Computed values

Au$_{3}$Pt (space group Pm$\bar{3}$m), at the lattice parameters of PtPd$_{3}$ / DFT (PBEsol) (remark: without LO-TO splitting) / highest zone-center phonon: 220 cm⁻¹
PbMnAg$_{2}$Te$_{4}$ (space group I$\bar{4}$2m) / r2SCAN meta-GGA / formation energy: -0.23 eV per atom
AuCuY$_{2}$ (space group Fm$\bar{3}$m) / DFT-LDA / volume: 20.7 Å³ per atom
ordered Nb$_{0.5}$Ta$_{1.5}$Si (space group Fmm2) / BEEF-vdW / formation energy: -0.57 eV per atom